Ru₃Ir₂NiAl₂(110) surface (space group P4/mmm), 7.7 Å film; optB88-vdW (remark: doubtful: it includes the strain energy of another functional's geometry); surface energy: 2.70 J/m²
NiAgCu2 (space group R3m), (11-20) surface, 3.9 Å film; r2SCAN; density of states within about 0.2 eV of the Fermi level: 0.482 states/eV per atom; spin polarisation near the Fermi level: -40.64 %; largest spin moment on one atom: 0.768 μB
ordered Ge₂.₅Si₂.₅C (space group P1), neutral Liᵢ center, 48-atom cell, from the pure elements; SOGGA (remark: doubtful: it includes the strain energy of another functional's geometry); formation energy: -1.25 eV
K₂ScTlBr₆ (space group R3); r2SCAN+D3(BJ)-ATM; computed widest gap near the Fermi level: 3.277 eV; computed gap between filled and empty levels: 3.277 eV
VAu₃(100) surface (space group P4/nmm), 9.3 Å film; HSE06 (remark: doubtful: it includes the strain energy of another functional's geometry); surface energy: 1.07 J/m²
MnTe₂ (space group P-3m1), free-standing 2D crystal, 1 layer; HSEsol; computed band gap: 0.00 eV
Ag₃Cu(10-10) surface (space group R-3m), 8.1 Å film; r2SCAN; surface energy: 1.05 J/m²
AuAg₂In (space group P-3m1), neutral v_Au center, 36-atom cell, from the pure elements; r2SCAN-L (remark: doubtful: it includes the strain energy of another functional's geometry); formation energy: 0.73 eV